hafnium tritelluride (HfTe3) (space group P2_1/m)
functional: Eliashberg theory (on r2SCAN's linear response, with PBEsol's spin-orbit correction)
r2SCAN electronic specific heat coefficient γ, including any spin-orbit correction: 5.09 mJ/(mol K²)
anisotropic Eliashberg T_c (r2SCAN, with any spin-orbit correction): 3.8 K
λ: 0.60
superconducting transition temperature from isotropic Eliashberg theory: 1.6 K
defect-free London length λ_L calculated with r2SCAN, including the spin-orbit correction if any: 83 nm
r2SCAN superconducting coherence length in the clean limit, including any spin-orbit correction: 292 nm